Simulation summary

crystal, space group, system, functional, remark, result
tetragonal PbYb, #123, "V_Yb^0, 32-atom host supercell", DFT (PBEsol), doubtful, density of states within about 0.4 eV of the Fermi level 4.620 states/eV per atom
monoclinic Sn4Si4CGe7, #6, "V_Si^0 (site 3 of 4), 32-atom supercell, referenced to the pure elements", DFT-LDA, doubtful: it includes the strain energy of another functional's geometry, formation energy 1.64 eV